r2SCAN+rVV10 run on ordered Ga0.5Al0.5Sb in P-4m2, P at the Al position, an ordered alloy finished: Bader charge of the P atom (defect charge +2) = -0.54 e, Bader charge of the P atom (defect charge +1) = -0.43 e, Bader charge of the P atom (defect charge 0) = -0.33 e